Computed values

| compound | space group | case | experiment | theory | remark | surface energy [J m⁻²] |
|---|---|---|---|---|---|---|
| CsCl-type FeCo | - | (100)-oriented surface | - | DFT (r2SCAN) | - | 3.0 |
| 24R-SiC | R3m | (11-20) surface | SiC (hexagonal, P63mc): mean surface energy 3 J/m² | DFT (r2SCAN) | - | 3.1 |
| Sb₂Se₂S | Pnma | (101)-oriented surface | - | r²SCAN+rVV10 | - | 0.2 |
| KTlTe | Pnma | (100) surface | - | r²SCAN+rVV10 | - | 0.3 |
| Tm₅Pb₃Ge | P6₃/mcm | (101̄0)-oriented surface | - | DFT (PBEsol) | - | 1.1 |
| CsWOF₆ | Cm | (112̄)-oriented surface | - | r²SCAN+rVV10 | - | 0.2 |
| Li₂InSb | Fm3̄m | (331)-oriented surface | - | r²SCAN+rVV10 | perhaps lowered by a distortion | 0.5 |
| CaDy₂Ta₂WN₆ | C222₁ | (011)-oriented surface | - | DFT (r2SCAN) | - | 2.1 |
| TlGeTe₂ | Pbam | (100)-oriented surface | - | r²SCAN+rVV10 | perhaps lowered by a distortion | 0.2 |
| Ca₃La₇Ce₃N₁₃ | Cm | (010)-oriented surface | - | DFT (r2SCAN) | - | 1.3 |
| Al₃AsSe₃ | R3m | (011̄2)-oriented surface | - | r²SCAN+rVV10 | may be polar | 0.8 |
| Rb₂Ba₂Mg₇Ga₄F₂₄ | P3̄m1 | (0001)-oriented surface | - | DFT (r2SCAN) | - | 0.5 |
| nitrogen trifluoride (NF₃) | I4̄3m | (111)-oriented surface | - | r²SCAN+rVV10 | - | 0.1 |
| ZnInSbTe | Pca2₁ | (100)-oriented surface | - | DFT (r2SCAN) | - | 0.3 |
| bismuth selenide (Bi₂Se₃) | Fddd | (001)-oriented surface | - | r²SCAN+rVV10 | - | 0.3 |
| Sc₆Ti₂O₁₃ | Amm2 | (100)-oriented surface | - | DFT-LDA | - | 1.2 |